{"formula": "GdCu2Ge2", "sg": "I4/mmm", "xc": "r2SCAN+SOC", "magnetic moment [μB per atom]": 1.41}
{"formula": "Mn3Si", "sg": "Pmmn", "xc": "r2SCAN", "magnetic moment [μB per atom]": 1.32}